## alpha-cristobalite SiO2 (101) surface carrying 4.9 × 10¹⁴ single silanols/cm², band of the torsion of OH bonded to Mo (the lower in wavenumber of 2 such; one mode per cell) at the reacting site after the step O-MoCl3(OH)* + H2O → O-MoCl2(OH)2* + HCl (earlier: MoCl5 binds at O-H and loses Cl as HCl, then H2O replaces the grafted group's Cl with OH, releasing HCl), 1.6 nm² surface cell
rev-vdW-DF2 results
remark: not checked against measurements; the product may have lower forms
infrared intensity I⊥ (per cell, field perpendicular to the surface plane): 42 km/mol